Computed values

According to r2SCAN, Pt₂InF₈ in C2/m, monoclinic (+3% biaxial strain parallel to (010), zero out-of-plane strain) has a ⟨dNN⟩ of 1.986 Å, a smallest first-neighbour distance of platinum of 1.929 Å and a longest Pt–X distance (X = first-shell neighbor) of 2.051 Å.
According to PBEsol, ordered CdSnS₁.₅Se₀.₅ in R3m, rhombohedral (lattice fixed to that of Pb₂Sn₂S₃Se) has a ⟨dNN⟩ of 2.734 Å and a ⟨d⟩ from the Cd site to its 6 NNs of 2.892 Å.